hydroxylated m-HfO2(-111) slab with 2.3 singly coordinated and 2.3 bridge-bonded OH groups per nm² of surface, surface Hf atom (bonded to 6 O, and to N of the adsorbate; 1.8 Å below the adsorbate-free surface's top heavy atom; one of 2 alike) beside the adsorbed product of the step O-H* + HfCp(NMe2)3 → O-Hf(NMe2)3* + CpH, coverage = 0.76/nm2 / r2SCAN ΔSCF on r2SCAN+rVV10 geometries (remark: its lab check passed, but had no case like this; the product may have lower forms; less sure for a transition metal in a compound) / Hf 4f7/2 binding energy shift relative to the substrate peak -0.03 eV / Hf 4f7/2 initial-state shift vs. the substrate line -0.01 eV / relaxation contribution to the Hf 4f7/2 chemical shift with respect to the substrate peak -0.02 eV
α-cristobalite SiO2(101) surface with 4.9 single silanol groups per nm², Hf atom (in C2H7HfO3; bonded to 3 O, and to 2 O of the surface) of the adsorbed product of the step O-Hf(OMe)3* + H2O → O-Hf(OH)(OMe)2* + MeOH (earlier: Hf(OMe)4 monomer binds at O-H and loses OMe as MeOH), coverage = 0.61/nm2 / r2SCAN ΔSCF on r2SCAN+rVV10 geometries (remark: not checked against measurements; the product may have lower forms; less sure for a transition metal in a compound) / core-level Hf 4f7/2 binding-energy shift (relative to Hf bonded to 4 O in gaseous Hf(OMe)4) 0.87 eV / initial-state part of the Hf 4f7/2 shift (relative to Hf bonded to 4 O in gaseous Hf(OMe)4) 1.47 eV / final-state (screening) part of the Hf 4f7/2 shift (relative to Hf bonded to 4 O in gaseous Hf(OMe)4) -0.60 eV